DFT results

Within r2SCAN+D3(BJ), Cu2Sr2O5 [Pbam] (ε_[001] = -2%, uniaxial) is found to have a N(E) within ~0.4 eV of EF of 0.355 states/eV per atom, an energy relative to the unstrained structure of 2.594 meV per atom and a σ (uniaxial, tension positive) of -3.662 GPa.